Simulation summary

## O at the coincidence interface of Ru(0001) with N-terminated WC-type TaN(0001), one solute atom per 1.01 nm², matched at 16:13 surface cells, rotated by 13.9°, TaN strained by 2.2% and 2.2%
RPBE results
remark: the same calculation in r2SCAN missed its lab check; an idealized interface, with no sites tried inside the TaN; the fracture surfaces are metastable
Rice-Wang change in the work of separation per solute atom (negative if embrittling) (solute on the TaN fracture surface): -2.97 eV

## Si-site B at the coincidence heterointerface of CoSi2(111) (Si termination) with TaN(0001) (WC prototype, N termination), 1 solute per 0.86 nm², 7:12 surface unit cell match, twist angle 10.9°, TaN strain -2.2% and -2.2%
r2SCAN meta-GGA results
remark: this method missed its lab check; an idealized interface, with no sites tried inside the TaN; a lower structure may exist; the clean interface may be only metastable; the conductor would break within itself first; the fracture surfaces are metastable
Rice-Wang change in the work of separation per solute atom (negative if embrittling) (solute on the CoSi2 fracture surface): 0.42 eV
change in the work of separation per area (solute on the CoSi2 fracture surface): 0.08 J/m²

## grain-boundary C in bcc Mo, S3 (112)[1-10] symmetric tilt boundary, 1 solute atom per 0.73 nm²
RPBE results
remark: only its sign in r2SCAN was checked against measurements
Rice-Wang change in the work of separation per solute atom (negative if embrittling) (solute at its most stable site on either fracture surface): -0.20 eV

## interstitial hydrogen impurity at the Σ5 (210)[001] symmetric tilt grain boundary of CsCl-type NiAl, 1 solute atom per 0.73 nm²
r2SCAN meta-GGA results
remark: not checked against measurements; the host has moments that may be an artifact
Rice-Wang change in the work of separation per solute atom (negative if embrittling) (solute at its most stable site on either fracture surface): -0.76 eV
change in the work of separation per area (solute at its most stable site on either fracture surface): -0.17 J/m²
free-surface segregation energy from an interstitial site in bulk NiAl (negative if bound) (solute at its most stable site on either fracture surface): -1.46 eV

## S substituting for Al at the coincidence interface of Al3Sc(111) with Si-terminated 3C-SiC(111), 1 solute per 1.16 nm², 4:13 surface unit cell match, twist angle 13.9°, SiC strain 4.1% and 4.1%
r2SCAN meta-GGA results
remark: this method missed its lab check; an idealized interface, with no sites tried inside the SiC; the conductor would break within itself first; includes a transfer of charge that parted faces wouldn't have
Rice-Wang change in the work of separation per solute atom (negative if embrittling) (solute on the SiC fracture surface): 0.25 eV
change in the work of separation per area (solute on the SiC fracture surface): 0.03 J/m²

## Mo_Al at the (101)[010] symmetric tilt grain boundary in θ-CuAl2, 1 solute atom per 0.92 nm²
RPBE results
remark: not checked against measurements; a lower structure of the clean boundary exists
Rice-Wang change in the work of separation per solute atom (negative if embrittling) (solute at its most stable site on either fracture surface): 0.36 eV

## interstitial oxygen impurity at the Σ5 (310)[001] symmetric tilt grain boundary of CsCl-type RuAl, 1 solute atom per 0.84 nm²
DFT (PBEsol) results
remark: not checked against measurements
Rice-Wang change in the work of separation per solute atom (negative if embrittling) (solute at its most stable site on either fracture surface): -0.86 eV

## C at the coincidence interface of Cu(111) with two sheets of graphene, one solute atom per 0.66 nm², matched at 12:13 surface cells, rotated by 16.1°, graphene strained by -1.5% and -1.5%
rev-vdW-DF2 results
remark: the same calculation in r2SCAN missed its lab check; an idealized interface, with no sites tried inside the graphene
Rice-Wang change in the work of separation per solute atom (negative if embrittling) (solute on the graphene fracture surface): 4.10 eV

## C at the Ir Σ3 (111)[1-10] symmetric tilt GB (fcc), 1 solute atom per 0.77 nm²
r2SCAN meta-GGA results
remark: only its sign was checked against measurements
Rice-Wang change in the work of separation per solute atom (negative if embrittling) (solute left where the cleavage finds it): -0.69 eV
change in the work of separation per area (solute left where the cleavage finds it): -0.14 J/m²

## Zr at the Σ11 (113)[1-10] symmetric tilt grain boundary in fcc Cu, one solute atom per 0.85 nm²
RPBE results
remark: only its sign in r2SCAN was checked against measurements
Rice-Wang change in the work of separation per solute atom (negative if embrittling) (solute at its most stable site on either fracture surface): 0.10 eV

## Cl substituting for Ir at the Σ3 (112)[1-10] symmetric tilt grain boundary in IrAl with the CsCl structure, 1 solute atom per 0.88 nm²
RPBE results
remark: not checked against measurements
Rice-Wang change in the work of separation per solute atom (negative if embrittling) (solute at its most stable site on either fracture surface): -5.12 eV

## interfacial Co in the Mo(110)/Ti-TiN(111) coincidence interface (Ti-terminated TiN), 1 solute per 0.98 nm², 14:13 surface unit cell match, twist angle 0.8°, TiN strain 0.2% and -2.7%
r2SCAN meta-GGA results
remark: this method missed its lab check; an idealized interface, with no sites tried inside the TiN
Rice-Wang change in the work of separation per solute atom (negative if embrittling) (solute on the Mo fracture surface): -0.18 eV
change in the work of separation per area (solute on the Mo fracture surface): -0.03 J/m²

## fluorine segregated at the Mo(110)∥N-terminated wz-AlN(000-1) coincidence interface, 1 solute per 0.84 nm², 6:5 surface unit cell match, twist angle 19.5°, AlN strain 1.4% and -0.6%
r2SCAN meta-GGA results
remark: this method missed its lab check; an idealized interface, with no sites tried inside the AlN; a lower, rearranged form isn't counted; a lower, rearranged form on a fracture surface isn't counted; includes a transfer of charge that parted faces wouldn't have
Rice-Wang change in the work of separation per solute atom (negative if embrittling) (solute on the AlN fracture surface): -0.27 eV
change in the work of separation per area (solute on the AlN fracture surface): -0.05 J/m²

## Cl substituting for Si at the coincidence interface of Si-terminated CoSi2(111) with two sheets of graphene, one solute atom per 1.10 nm², matched at 3:7 surface cells, rotated by 10.9°, graphene strained by 0.1% and 0.1%
r2SCAN+rVV10 results
remark: the same calculation in r2SCAN missed its lab check; an idealized interface, with no sites tried inside the graphene
Rice-Wang change in the work of separation per solute atom (negative if embrittling) (solute on the CoSi2 fracture surface): -0.14 eV
change in the work of separation per area (solute on the CoSi2 fracture surface): -0.02 J/m²

## substitutional Ti on the Si site at the Si-terminated CoSi2(111)/β-Si3N4(0001) coincidence interface, 1 solute per 0.49 nm², 4:1 surface unit cell match, twist angle 0°, Si3N4 strain -1.2% and -1.2%
r2SCAN meta-GGA results
remark: this method missed its lab check; an idealized interface, with no sites tried inside the Si3N4; the fracture surfaces are metastable; includes a transfer of charge that parted faces wouldn't have
Rice-Wang change in the work of separation per solute atom (negative if embrittling) (solute on the Si3N4 fracture surface): 0.40 eV
change in the work of separation per area (solute on the Si3N4 fracture surface): 0.13 J/m²

## B_i at the Σ3 (111)[1-10] STGB in CsCl-type RhAl, 1 solute atom per 0.61 nm²
DFT (PBEsol) results
remark: not checked against measurements; the fracture surfaces are metastable
Rice-Wang change in the work of separation per solute atom (negative if embrittling) (solute at its most stable site on either fracture surface): -1.00 eV

## interfacial F in the Ru(0001)/Ti-TiN(111) coincidence interface (Ti-terminated TiN), 1 solute per 1.01 nm², 16:13 surface unit cell match, twist angle 13.9°, TiN strain 0.3% and 0.3%
DFT (PBEsol) results
remark: the same calculation in r2SCAN missed its lab check; an idealized interface, with no sites tried inside the TiN; the conductor would break within itself first
Rice-Wang change in the work of separation per solute atom (negative if embrittling) (solute on the Ru fracture surface): -1.67 eV

## interstitial O at the coincidence interface of Al-terminated θ-CuAl2(001) with O-terminated α-quartz SiO2(0001), 1 solute per 1.08 nm², 3:5 surface unit cell match, twist angle 15°, SiO2 strain 3.5% and -0.4%
r2SCAN meta-GGA results
remark: this method missed its lab check; an idealized interface, with no sites tried inside the SiO2; the partner has distorted; the conductor would break within itself first; the fracture surfaces are metastable; the bare oxygen-rich face may have a lower form
Rice-Wang change in the work of separation per solute atom (negative if embrittling) (solute on the CuAl2 fracture surface): 0.45 eV
change in the work of separation per area (solute on the CuAl2 fracture surface): 0.07 J/m²

## Cl at the symmetric [1-100] tilt grain boundary with (11-22) boundary plane in hcp Ru, 1 solute atom per 0.95 nm²
RPBE results
remark: only its sign in r2SCAN was checked against measurements
Rice-Wang change in the work of separation per solute atom (negative if embrittling) (solute left where the cleavage finds it): -4.72 eV

## interstitial C at the coincidence interface of Al3Sc(111) with two sheets of graphene, one solute atom per 0.87 nm², matched at 3:16 surface cells, rotated by 30°, graphene strained by 1.8% and 1.8%
RPBE+D4 results
remark: the same calculation in r2SCAN missed its lab check; an idealized interface, with no sites tried inside the graphene
Rice-Wang change in the work of separation per solute atom (negative if embrittling) (solute on the graphene fracture surface): 5.89 eV

## interstitial F segregated to the B20 CoSi(001)/TiN(111) interface with N termination of the TiN, 1 solute per 1.15 nm², 6:15 surface unit cell match, twist angle 0°, TiN strain 1.5% and -2.4%
r2SCAN meta-GGA results
remark: this method missed its lab check; an idealized interface, with no sites tried inside the TiN; may not be fully relaxed; the host has moments that may be an artifact; the interface was relaxed in a higher electronic state
Rice-Wang change in the work of separation per solute atom (negative if embrittling) (solute on the TiN fracture surface): -3.30 eV
change in the work of separation per area (solute on the TiN fracture surface): -0.46 J/m²

## interstitial H at the metastable form of the coincidence interface of NiAl(110) with N-terminated wurtzite AlN(000-1), one solute atom per 0.93 nm², matched at 8:11 surface cells, rotated by 12.4°, AlN strained by 3.7% and -2.7%
r2SCAN meta-GGA results
remark: this method missed its lab check; an idealized interface, with no sites tried inside the AlN; the clean interface may be only metastable; the conductor would break within itself first; the fracture surfaces are metastable
Rice-Wang change in the work of separation per solute atom (negative if embrittling) (solute on the NiAl fracture surface): -0.71 eV
change in the work of separation per area (solute on the NiAl fracture surface): -0.12 J/m²

## Si at the coincidence interface of Rh(111) with N-terminated WC-type TaN(0001), one solute atom per 1.00 nm², matched at 16:13 surface cells, rotated by 13.9°, TaN strained by 1.5% and 1.5%
DFT (PBEsol) results
remark: the same calculation in r2SCAN missed its lab check; an idealized interface, with no sites tried inside the TaN; the fracture surfaces are metastable
Rice-Wang change in the work of separation per solute atom (negative if embrittling) (solute on the Rh fracture surface): -0.25 eV

## As substituting for Si at the Σ5 (210)[001] symmetric tilt grain boundary in fluorite NiSi2, one solute atom per 1.30 nm²
DFT (PBEsol) results
remark: not checked against measurements; the cut leaves faces that lie above the crystal's plain ones
Rice-Wang change in the work of separation per solute atom (negative if embrittling) (solute at its most stable site on either fracture surface): -0.98 eV